Simulation summary

compound, space group, method, crystal density [g cm⁻³], E_hull (compound itself excluded from the hull) [meV per atom], E_coh [eV per atom], Fermi-level density of states [per eV per atom]
Hf5Rh2In4, Pbam, r²SCAN, 11.72, -28, 5.31, 0.24
Sr7Bi3O2, I4/mmm, r²SCAN+rVV10, 5.94, 54, 3.97, 0.32